DFT results

Nb3TeCl7, neutral point defect V_Cl (site 2 of 3) in a sheet, 33-atom simulation cell
functional: DFT (LDA)
work function Φ: 4.9 eV

TaNb5W2 (I4/mmm), (100) surface plane, film thickness 9.1 Å
functional: DFT-HSE06
work function Φ: 4.7 eV

Ti2Fe (I4/mmm), (110) surface plane, film thickness 8.3 Å
functional: r2SCAN+rVV10
work function Φ: 4.2 eV

Ca2Mg2Cu (R-3m), (11-20) surface plane, film thickness 5.2 Å
functional: DFT-HSE06
work function Φ: 3.0 eV

CaScAu4 (P4/mmm), (101) surface plane, film thickness 13.3 Å
functional: WC
work function Φ: 4.1 eV

SrCuZnGe2 (P4/nmm), (100) surface plane, film thickness 4.3 Å
functional: DFT-r2SCAN
remark: doubtful
work function Φ: 3.7 eV

SrY4Se5 (C2/m), (100) surface, 11.8 Å film
functional: BEEF-vdW
work function Φ: 3.6 eV

La2Rh2Au (P4/mbm), (100) surface plane, film thickness 3.7 Å
functional: DFT-r2SCAN
work function Φ: 2.7 eV

CoV, (110)-oriented film, ~10 Å thick, outermost Co replaced by Fe
functional: DFT-PBEsol
remark: doubtful
work function Φ: 4.8 eV

Mg3Ir2PtIn3 (P-62m), (10-10) surface plane, film thickness 13.2 Å
functional: vdW-DF-C09
work function Φ: 3.9 eV

CaMgAu2, (10-10)-oriented film, roughly 9 angstroms thick, using the ordered phase's crystallographic axes, outermost gold atoms replaced by zinc
functional: DFT-r2SCAN
work function Φ: 3.5 eV

BaAuSn (P63/mmc), (11-20) surface plane, film thickness 4.7 Å
functional: rev-vdW-DF2
work function Φ: 3.6 eV

VWAsP (Pmn21), (010) surface plane, film thickness 11.4 Å
functional: SG4
work function Φ: 4.7 eV

MgIr2Sn2 (P-3m1), (10-10) surface plane, film thickness 11.6 Å
functional: DFT-HSE06
work function Φ: 4.6 eV

Y2SiSe (R-3m), (11-20) surface plane, film thickness 8.1 Å
functional: DFT-PBEsol
work function Φ: 3.7 eV

Ta2RuN3 (P-62m), (10-10) surface plane, film thickness 13.3 Å
functional: DFT-PBEsol
work function Φ: 4.7 eV

trigonal BaSi2, (11-20) surface plane, film thickness 10.1 Å
functional: DFT-PBEsol
work function Φ: 3.2 eV

HfMoSn2Se8, 2D sheet
functional: DFT-PBEsol
work function Φ: 5.5 eV

LuHCl, sheet
functional: DFT-PBEsol
work function Φ: 3.3 eV

BaSrPtZn (R3m), (11-20) surface, 6.7 Å film
functional: r2SCAN+SOC
work function Φ: 2.7 eV

IrNiCuAl, (110)-oriented film, ~8 Å thick, outermost Al replaced by Co
functional: DFT-PBEsol
work function Φ: 5.1 eV

Pd3AuZn (C2/c), (001) surface plane, film thickness 9.0 Å
functional: SG4
work function Φ: 5.0 eV

YIr2P2, (100)-oriented film, film thickness ~8 Å, plane indexed on the ordered lattice
functional: DFT-r2SCAN
work function Φ: 4.2 eV

InGa2Sn (P4/nmm), (100) surface plane, film thickness 4.9 Å
functional: DFT-r2SCAN
work function Φ: 4.4 eV

B5PAs2Sb2 (Imm2), (010) surface plane, film thickness 5.2 Å
functional: MS-PBEl
work function Φ: 5.2 eV

SrCa2Zn2 (Cmmm), (100) surface plane, film thickness 6.6 Å
functional: r2SCAN+SOC
work function Φ: 2.7 eV

NiAgAl2 (P4/mmm), (110) surface plane, film thickness 6.1 Å
functional: DFT-PBEsol
work function Φ: 4.6 eV

Mg3Y3Pd2Au (P-62m), (10-10) surface, 19.3 Å film
functional: mBEEF
work function Φ: 3.2 eV

Hf2WSi2 (P4/mbm), (100) surface plane, film thickness 13.2 Å
functional: DFT-PBEsol
work function Φ: 4.2 eV

YScAuAg, (110)-oriented film, ~10 Å thick, outermost Ag replaced by Mg
functional: DFT (LDA)
work function Φ: 3.3 eV

VMo4 (C2/m), (001) surface plane, film thickness 8.0 Å
functional: DFT (LDA)
work function Φ: 4.2 eV

Y2ScRh3, (010)-oriented film, approximately 14 Å thick, {110} in cubic notation, with platinum replacing the outermost rhodium
functional: DFT-HSE06
work function Φ: 3.4 eV